DD-r²SCAN predicts that As incorporated on the Si sublattice next to vanadium incorporated on the Si sublattice in 4H-SiC (No. 186) (in its lowest form at each charge) (remark: the pair may not be bound; not checked against measurements) has a V_rel (q = +2, EF = VBM) of 4.1 Å³, a relaxation volume of the defect with charge +2, electron chemical potential at the CBM of 5.0 Å³, a change in formation energy per unit tensile biaxial strain in the (001) plane for charge state +2 with the Fermi level at the valence band maximum of -196 meV/%, a strain sensitivity of the defect formation energy under [100] uniaxial tensile stress, signed minimum over orientations (q = +2, Fermi level at VBM) of -79 meV/% and a maximum strain derivative of the defect formation energy over orientations, uniaxial tension along [100], charge state +2, Fermi level at the VBM of -78 meV/%.
rev-vdW-DF2 on r²SCAN+rVV10 geometries predicts that one H2 molecule in a-GeSe (at one cell's bottleneck, centred 2.11 Å from the nearest atom of the undisturbed glass, closest contact H to Se 2.54 Å) (remark: not checked against measurements; a learned potential made the glass) has an overall permeation barrier along the optimal minimum-energy path (MEP) through the glass, referenced to the isolated gas species of 0.74 eV and an ETS − E_min for diffusion (TS: highest point of the easiest path through the glass, min: lowest-energy site) of 0.88 eV.
transition-state theory on ωB97M-V//r²SCAN+rVV10 predicts that the ligand transfer O* + SiF4 → O-SiF3* + F*, which hands F to a top Ti atom (originally bonded to 5 O) on bare r-TiO₂(110) (r = rutile) (1.15 nm² cell) (remark: not checked against measurements; sensitive to the slab's thickness) has a log10(rate/s⁻¹) per free site, from the gas at 1 Torr and 150 °C of 4.3, a log10(rate/s⁻¹) per free site, from the gas at 1 Torr and 250 °C of 3.8, a log10(rate/s⁻¹) per free site, from the gas at 1 Torr and 350 °C of 3.4, a log10 k_ads→TS (s⁻¹) at 150 °C, adsorbed state as reactant of 7.6, a log10 k_ads→TS (s⁻¹) at 250 °C, adsorbed state as reactant of 8.4 and a log10 k_ads→TS (s⁻¹) at 350 °C, adsorbed state as reactant of 9.0.
LAK on r²SCAN geometries predicts that an In atom (neighbours O at 2.02, 2.08, 2.18 and 2.49 Å; H at 1.78 Å; nearest metal In at 3.12 Å; 1.78 Å from the defect) at interstitial H (charge -1; as H on metal; nearest metals In at 1.8 Å, In at 2.0 Å, Ga at 2.8 Å, Ga at 2.8 Å and In at 3.2 Å) in amorphous ternary oxide containing indium and gallium in a mole ratio of 1 to 5 (remark: such values missed their lab check, which had only other elements; a learned potential made the glass; usually not the lowest form at this charge; includes a lasting rearrangement of the glass) has a C_Q(¹¹⁵In) of -350 MHz and an EFG asymmetry parameter η of 0.28.
harmonic transition-state theory on r²SCAN+rVV10//rev-vdW-DF2 predicts that (CH₃)₂NNH₂* → CH₃N(CH₂)NH₂* + H* on Mo(110) already carrying 4.5 × 10¹⁴ N(CH₃)₂/cm² (1.12 nm² cell) (remark: the same calculation in rev-vdW-DF2 missed its lab check on clean surfaces' barriers; the barrier may be too high, as the path starts above the reactants' lowest state; the layer rearranges into a higher form than its reference, and a lower one may exist; may be too fast, as any rise to the separated fragments isn't counted) has a log10 of the reactive sticking probability at 300 °C, assuming no blocking by the layer of -6.9.
rev-vdW-DF2 predicts that Rh(C2H4)2(acac) adsorbed on Rh(211) precovered with 11.2 H per nm² (1.78 nm² cell, acac: acetylacetonate) has a shortest Rh(adsorbate)–Rh(surface) bond length of 2.80 Å, a d(C_ads–Rh_surf), shortest of 2.19 Å, a d(O_ads–Rh_surf), shortest of 2.09 Å, a d_max(Rh-C) within the adsorbate of 2.16 Å, a maximum C-C bond length within the adsorbate of 1.50 Å and a d_max(Rh-O) within the adsorbate of 2.10 Å.
PBEsol predicts that the band of the bend of CH bonded to two C (mixed with the C-C stretch of CH bonded to two C; the 4th highest in wavenumber of 9 such; one mode per cell) at the reacting site after the step N-H* + SiPh(OMe)3 → N-SiPh(OMe)2* + MeOH on β-phase Si₃N₄ (0001) surface with areal densities of 6.0 NH₂/nm² and 6.0 NH/nm² (1.5 nm² cell) (remark: such values missed their lab check in r2SCAN+rVV10; the product may have lower forms) has a harmonic frequency of 1065 1/cm.
LAK on r²SCAN geometries predicts that an O atom (bonded to 1 In and 3 Ga; 3.72 Å from the defect) at interstitial H (charge -1; as a hydroxyl; nearest metals Ga at 2.5 Å, Ga at 2.5 Å, Ga at 2.7 Å, Ga at 2.9 Å and Zn at 2.9 Å) in amorphous indium gallium zinc oxide with an atomic ratio of In:Ga:Zn = 1:4:1 (remark: such values missed their lab check; a learned potential made the glass; metals trap two of the electrons, and in HSE06 such forms are almost never as stable as charge +1; includes a lasting rearrangement of the glass) has a ¹⁷O quadrupolar coupling constant C_Q of 1.77 MHz.